Simulation summary

Hf₂Zr₄C₃N₃ [No. 8] by rVV10 → density of states within about 0.4 eV of the Fermi level 0.258 states/eV per atom
MgGa₂GeN₄ [No. 82], under biaxial strain of +1.5% in the (001) plane, other dimensions fixed by PBEsol (remark: without LO-TO splitting) → highest zone-center phonon frequency 667 cm-1
GeTi₃O₈ [No. 149] by r2SCAN → theoretical smallest direct gap 4.028 eV
Mn2Sb2Te5 [P-3m1], +1.5% shear strain between [1-100] and [0001] by HSEsol → net magnetic moment 1.1 μB/atom